{"compound": "an isolated pair of neutral Be and Ta atoms", "system": "lowest electronic state found, classical scattering by the repulsive part of the potential, Be striking Ta at rest, by laboratory energy", "method": "scalar-relativistic r2SCAN", "remark": "not checked against measurements", "cross-section for nuclear stopping at an energy of 105 eV [eV Å²]": 22.2, "cross-section for nuclear stopping at an energy of 315 eV [eV Å²]": 37.5, "cross-section for nuclear stopping at an energy of 1050 eV [eV Å²]": 58.4, "cross-section for nuclear stopping at an energy of 3149 eV [eV Å²]": 77.2}
{"compound": "NiCp2 adsorbed on Ni-terminated δ-Ni2Si(100) (axes b < a < c)", "method": "detailed balance with unit sticking on optB88-vdW//rev-vdW-DF2", "remark": "the same calculation in rev-vdW-DF2 missed its lab check on binding energies", "log10 k_des(200 °C) in s⁻¹": 0.7, "log10 k_des(300 °C) in s⁻¹": 3.7, "log10 k_des(400 °C) in s⁻¹": 5.7}
{"compound": "reaction Ti(CH3CH(CH3)O)4(g) + Si2H6(g) → TiSi2(s) + 4 CH3C(CH3)O(g) + 5 H2(g)", "method": "r2SCAN+rVV10//rev-vdW-DF2", "remark": "this method missed its lab check, putting depositions too far uphill", "E_elec(products) − E_elec(reactants) [eV]": 5.69, "free energy of reaction, ΔGr, at 200 °C and a partial pressure of 1 bar for each gas [eV]": 0.25, "free energy of reaction, ΔGr, at 300 °C and a partial pressure of 1 bar for each gas [eV]": -0.72, "free energy of reaction, ΔGr, at 400 °C and a partial pressure of 1 bar for each gas [eV]": -1.69}
{"compound": "amorphous In-Ga-Zn oxide (In:Ga:Zn = 1:1:4)", "system": "Zn atom (bonded to 5 O; 3.61 Å from the defect) at an O vacancy (charge 0; the missing O was bonded to 1 In, 1 Ga and 1 Zn; nearest metals Ga at 1.4 Å, In at 1.8 Å, Zn at 2.5 Å, In at 3.5 Å and In at 3.5 Å)", "method": "HSE06 on r2SCAN geometries", "remark": "such values missed their lab check; a learned potential made the glass", "QCC C_Q for Zn-67 [MHz]": 7.0}
{"compound": "atomic chlorine overlayer on ZrSi2(021) (Si termination, c < a < b)", "system": "in-plane cell area 0.92 nm²", "method": "rev-vdW-DF2", "remark": "the surface itself rearranges; may be far too high, as forms that rebuild the surface were set aside", "work function Φ at 9.8 nm⁻² [eV]": 5.30, "Δq_Bader per adsorbate (mean, negative for electron gain) at 9.8 nm⁻² [e]": -0.70, "work function Φ at 10.9 nm⁻² [eV]": 4.88, "Δq_Bader per adsorbate (mean, negative for electron gain) at 10.9 nm⁻² [e]": -0.70}
{"compound": "amorphous SiO2 with 4.1 OH per nm²", "system": "reaction O-H* + (O)2InMe* → (O)3In* + CH4 (later ligand exchange; following O-H* + InMe3 → O-InMe2* + CH4 and then O-H* + O-InMe2* → (O)2InMe* + CH4; the grafted In is bonded to two O of the surface), 1.45 nm² cell", "method": "transition-state theory on ωB97M-V//r2SCAN+rVV10 with a CCSD(T) cluster correction", "remark": "r2SCAN+rVV10 missed its lab check on barriers; may be largely strain; one patch of a glass that a learned potential made", "log10(k/s⁻¹) from the start of the reaction path at 100 °C": -7.2, "log10(k/s⁻¹) from the start of the reaction path at 200 °C": -3.1, "log10(k/s⁻¹) from the start of the reaction path at 300 °C": -0.4, "log10(k/s⁻¹) from the start of the reaction path at 400 °C": 1.5}
{"compound": "gas-phase dissociative electron attachment e⁻ + SbCl2(OEt) → SbCl(OEt) + Cl⁻", "method": "CCSD(T)//ωB97X-D3(BJ)", "remark": "not checked against measurements", "thermodynamic threshold energy at 0 K [eV]": 0.05}
{"compound": "gaseous Ni(dmamp)2⁻", "system": "doublet, anion of: bis(1-dimethylamino-2-methyl-2-propoxo)nickel", "method": "ωB97X-D3(BJ)", "Hirshfeld charge of the nickel atom [e]": 0.02, "Hirshfeld charge on each 1-dimethylamino-2-methyl-2-propoxo ligand [e]": -0.51, "Hirshfeld ρs(Ni)": 0.91, "Hirshfeld spin population on each 1-dimethylamino-2-methyl-2-propoxo ligand": 0.05}
{"compound": "surface decomposition of CH3NH2* to CH3NH* + H* on the Si termination of tetragonal-phase WSi2(112)", "method": "rev-vdW-DF2", "remark": "this method missed its lab check", "energy barrier for the surface reaction from the adsorbed initial state [eV]": 0.90, "apparent activation energy relative to the gas-phase reactant [eV]": -0.38}
{"compound": "Si + Ta system (two neutral atoms in free space)", "system": "lowest electronic state found, head-on collision, vs. center-of-mass energy", "method": "scalar-relativistic Hartree-Fock", "remark": "not checked against measurements", "classical turning point at 300 eV [Å]": 0.796, "classical turning point at 1000 eV [Å]": 0.561, "classical turning point at 3000 eV [Å]": 0.3915}
{"compound": "gas-phase DEA channel RuH(PF3)2 + e⁻ → RuH(PF3) + PF3⁻", "method": "PBE0-D3(BJ)//ωB97X-D3(BJ)", "remark": "not checked against measurements", "thermodynamic threshold energy at 0 K [eV]": 1.92}
{"compound": "Hf(OiPr)4 adsorbed on amorphous Si3N4 with 4.3 NH2 and 4.3 NH per nm²", "system": "undissociated, 0.43 molecules/nm²", "method": "r2SCAN+rVV10", "remark": "partly dissociated, with a bond stretched by over 18%; one small patch, and a learned potential made the glass; the surface is metastable, as it has a lower form; a bond of the surface opens", "sum of the net atomic Bader charges over the adsorbate [e]": -0.09, "adsorbate-induced shift of the vacuum level [eV]": -0.24}